Simulation summary

With PET-OMat-S+D3(BJ) (machine-learned potential), we obtain for AgAlTeSe in I212121 a Hill shear modulus of 13.80 GPa, an aggregate Young's modulus Y (VRH) of 38.02 GPa, a highest phonon frequency at q = 0 for the cell used in the calculation of 374.3 cm^-1, a ΔH_mix relative to AgAlSe2 (P-4m2) and AgAlTe2 (P-4m2) of 6.034 meV/atom, a ν (Hill average) of 0.377 and a longitudinal wave speed c_L in a polycrystal of 3.650 km/s.
Calculations on Fe2NiGa in I4/mmm with PET-OMat-S (machine-learned potential) yield a Hill shear modulus of 46.29 GPa, an aggregate Young's modulus Y (VRH) of 125.5 GPa, an elastic stiffness c11 of 167.7 GPa, an elastic stiffness c12 of 159.1 GPa, an elastic stiffness c13 of 109.8 GPa and an elastic stiffness c33 of 209.0 GPa.
Calculations on YHf2Zr3N6 in C2/m with SevenNet-l3i5 (machine-learned potential) yield a Hill shear modulus of 122.5 GPa, an aggregate Young's modulus Y (VRH) of 314.3 GPa, a ν (Hill average) of 0.283, a longitudinal wave speed c_L in a polycrystal of 6.732 km/s, a transverse acoustic velocity v_T in polycrystalline form of 3.702 km/s and a Debye temperature Θ_D from the average sound velocity of 530.1 K.
Calculations on GeC3 in P-4m2 with DFT-PBEsol yield a Hill shear modulus of 230.5 GPa, an aggregate Young's modulus Y (VRH) of 539.1 GPa, a ν (Hill average) of 0.169, a longitudinal wave speed c_L in a polycrystal of 10.49 km/s, a transverse acoustic velocity v_T in polycrystalline form of 6.616 km/s and a Debye temperature Θ_D from the average sound velocity of 1059 K.
With PET-OMAD-S (machine-learned potential), we obtain for In2Al3P2As3 in C2 a Hill shear modulus of 33.15 GPa, an aggregate Young's modulus Y (VRH) of 85.38 GPa, a ν (Hill average) of 0.288, a H_V (empirical estimate) of 5.006 GPa, a longitudinal wave speed c_L in a polycrystal of 5.156 km/s and a transverse acoustic velocity v_T in polycrystalline form of 2.814 km/s.
With SevenNet-0+D3(BJ) (machine-learned potential), we obtain for Zn8Se4TeS3 in R3m a Hill shear modulus of 20.72 GPa, an aggregate Young's modulus Y (VRH) of 56.24 GPa, an elastic stiffness c11 of 98.69 GPa, an elastic stiffness c12 of 50.88 GPa, an elastic stiffness c13 of 45.86 GPa and an elastic stiffness c33 of 106.7 GPa.
With SevenNet-0 (machine-learned potential), we obtain for In3Ga3PAs5 in P1 a Hill shear modulus of 22.26 GPa, an aggregate Young's modulus Y (VRH) of 58.36 GPa, a highest phonon frequency at q = 0 for the cell used in the calculation of 305.7 cm^-1, a ΔH_mix relative to Ga6PAs5 (Cm) and In6PAs5 (Cm) of 14.01 meV/atom, a ν (Hill average) of 0.311 and a H_V (empirical estimate) of 3.361 GPa.
Calculations on Sc2RuZn2 in I4/mmm with DFT-PBEsol yield a Hill shear modulus of 56.68 GPa, an aggregate Young's modulus Y (VRH) of 144.2 GPa, an elastic stiffness c11 of 198.6 GPa, an elastic stiffness c12 of 58.89 GPa, an elastic stiffness c13 of 78.52 GPa and an elastic stiffness c33 of 131.2 GPa.